Simulation summary

We ran r2SCAN+D3(BJ) on Cs₃Rb₅Te₄ (Pm) and found that its hole effective mass (harmonic mean over directions) is 1.606 mₑ.
When Cs₂K₂BeAs₂ (R-3m) is calculated with r2SCAN+D3(BJ), the V/N is 38.3 Å³ per atom.
We ran DFT (r2SCAN) on Mg2Zn2SSe3 (P3m1) (-2% uniaxial strain along [11-20]) and found that its unit-cell parameter a is 4.055 Å, its c lattice constant is 13.36 Å, its D_calc is 3.969 g/cm³, its nearest-neighbor distance averaged over all atoms is 2.451 Å, its d_min(S–first shell) is 2.415 Å and its longest S–neighbour distance in the first coordination sphere is 2.455 Å.
When Nb₃Pd (Cmmm) is calculated with r2SCAN+SOC, the density of states within about 0.4 eV of the Fermi energy is 0.852 states/eV per atom.
When Zn₂STe (R3m) (+3.6% shear deformation between [0001] and [1-100]) is calculated with DFT-PBEsol, the strain energy per atom is 2.272 meV atom⁻¹ and the shearing stress is 0.871 GPa.
We ran rVV10 on TaWSe₃Te (P3m1) (+3% biaxial strain parallel to (0001)) and found that its V/N is 24.5 Å³ per atom.
We ran DFT (r2SCAN) on MgZr3 (I4/mmm) (-0.75% biaxial strain in the (001) plane) and found that its wavenumber of the lowest-lying optical phonon at the Brillouin zone centre (negative if imaginary) is 101.9 cm^-1.
When LaSc₂F₃At₆ (Cm) is calculated with PET-MAD-S 1.6+D3(BJ) (machine-learned potential), the enthalpy of formation is -2.26 eV per atom.